## α-cristobalite SiO2(101) slab with 4.9 single Si–OH groups per square nanometer of surface, reaction O-Ge(OEt)3* + Te(SiMe3)2 → O-Ge(OEt)2(Te(SiMe3))* + SiMe3(OEt) (ligand swap with a co-reactant; following O-H* + Ge(OEt)4 → O-Ge(OEt)3* + EtOH; the grafted Ge is bonded to one O of the surface), cell area 1.63 nm²
HSE06-D3(BJ)//r2SCAN+rVV10 results
remark: not checked against measurements
adsorption energy E_ads of the reactant (negative = exothermic): -0.79 eV
energy of the separated products relative to the separated reactants: -0.78 eV
ΔE_rxn (separated reactants → separated products, best site found): -0.98 eV
ΔE_rxn from separated reactants to products still adsorbed on the surface: -1.47 eV
energy change on desorption of the product molecule (adsorbed → gas): 0.70 eV